| crystal | symmetry | case | method | remark | result | measured |
|---|---|---|---|---|---|---|
| AuCu4U | F-43m | - | HSE06 | - | DOS near EF (about ±0.2 eV) 1.096 states/eV per atom; degree of spin polarisation around EF 61.30 %; maximum site-projected spin moment 1.817 μB | - |
| CmPt2 | Fd-3m | 6 GPa | N12 | - | DOS near EF (about ±0.2 eV) 0.543 states/eV per atom; degree of spin polarisation around EF -24.46 %; maximum site-projected spin moment 6.625 μB | - |
| MgPtGa | P-6m2 | - | r²SCAN | - | DOS near EF (about ±0.2 eV) 0.283 states/eV per atom; avg. Fermi velocity vF 8.382 10⁵ m/s; relative energy E_rel (reference: I4mm structure) -35.60 meV/atom | - |
| Hf2S | P63/mmc | -2.4% uniaxial strain along [1-100] | LDA | doubtful | DOS near EF (about ±0.2 eV) 0.504 states/eV per atom | - |
| rock-salt CoO | - | -0.8% (110) biaxial strain | PBEsol+SOC | not the ground state | DOS near EF (about ±0.2 eV) 1.943 states/eV per atom; maximum site-projected spin moment 2.376 μB; max. abs. orbital moment on a single atom 0.185 μB | unstrained CoO (Fm-3m): ordered moment 3.8 μB (for Co, bulk) |
| NbS4W | P2/m | - | r²SCAN+rVV10 | - | DOS near EF (about ±0.2 eV) 0.515 states/eV per atom | - |
| Cr3Rh4 | I4/mmm | +3% biaxial strain in the (001) plane | r²SCAN | - | DOS near EF (about ±0.2 eV) 1.141 states/eV per atom; average in-plane stress (tensile positive) 10.50 GPa | - |
| Br2Cl2CuTl2 | I4/mmm | +2% (110) biaxial strain | OFR2 | - | DOS near EF (about ±0.2 eV) 0.499 states/eV per atom | - |
| NiAs-type TeTi | - | - | HSE06 | - | DOS near EF (about ±0.2 eV) 0.423 states/eV per atom; avg. Fermi velocity vF 2.740 10⁵ m/s | - |
| Mg3Ni4V | R-3m | - | PBEsol | - | DOS near EF (about ±0.2 eV) 0.798 states/eV per atom | - |
| TiTaAl6 | C2/m | - | revTPSS | - | DOS near EF (about ±0.2 eV) 0.316 states/eV per atom | - |
| SnTi6Zn | P4/mmm | +1.5% (001) biaxial strain | PBEsol | - | DOS near EF (about ±0.2 eV) 1.105 states/eV per atom; energy relative to the unstrained structure 3.269 meV/atom; average in-plane stress (tensile positive) 2.253 GPa | - |
| Al5Ni2Ta | I4/mmm | - | r²SCAN+rVV10 | - | DOS near EF (about ±0.2 eV) 0.263 states/eV per atom | - |
| CrSn | P212121 | - | r²SCAN | - | DOS near EF (about ±0.2 eV) 0.488 states/eV per atom; maximum site-projected spin moment 3.685 μB | - |
| HgMnZn3Zr | R3m | uniaxial strain ε = +0.8% along [0001] | PBEsol | - | DOS near EF (about ±0.2 eV) 0.466 states/eV per atom; degree of spin polarisation around EF -31.20 %; maximum site-projected spin moment 2.681 μB; energy relative to the unstrained structure 0.366 meV/atom; stress along the uniaxial loading direction (positive for tension) 0.864 GPa | - |
| Al4C2SeSn | P-6m2 | with the lattice vectors of Sc4SnC2Se | PBEsol | - | DOS near EF (about ±0.2 eV) 0.203 states/eV per atom | - |
| γ-CMo | - | +0.75% (0001) biaxial strain | HISS | - | DOS near EF (about ±0.2 eV) 0.146 states/eV per atom | - |
| Be2Hf | P6/mmm | uniaxial strain ε = +1.5% along [11-20] | LDA | - | DOS near EF (about ±0.2 eV) 0.565 states/eV per atom; avg. Fermi velocity vF 4.668 10⁵ m/s | - |
| Co4NbSc3 | P4/mmm | - | r²SCAN | - | DOS near EF (about ±0.2 eV) 0.488 states/eV per atom; degree of spin polarisation around EF 62.03 %; maximum site-projected spin moment 1.342 μB | - |
| CoInMn2N | P4/mmm | +1% (001) biaxial strain | PBEsol | - | DOS near EF (about ±0.2 eV) 0.965 states/eV per atom; degree of spin polarisation around EF -15.46 %; maximum site-projected spin moment 1.625 μB; energy relative to the unstrained structure 2.933 meV/atom; average in-plane stress (tensile positive) 4.080 GPa | - |
| HfNbGe2 | P-6m2 | at 5 GPa | LDA | - | DOS near EF (about ±0.2 eV) 0.512 states/eV per atom; avg. Fermi velocity vF 5.213 10⁵ m/s | - |
| InTe | Fm-3m | uniaxial strain ε = -1.2% along [111] | AM05 | - | DOS near EF (about ±0.2 eV) 0.470 states/eV per atom; avg. Fermi velocity vF 9.845 10⁵ m/s; energy relative to the unstrained structure 0.457 meV/atom; stress along the uniaxial loading direction (positive for tension) -0.450 GPa | - |
| Cu2GeSb2Sr | P-3m1 | +2% (0001) biaxial strain | HSE06 | - | DOS near EF (about ±0.2 eV) 0.066 states/eV per atom; energy relative to the unstrained structure 6.556 meV/atom; average in-plane stress (tensile positive) 2.264 GPa | - |
| GaIr | P21/c | - | HSE06 | - | DOS near EF (about ±0.2 eV) 0.360 states/eV per atom | - |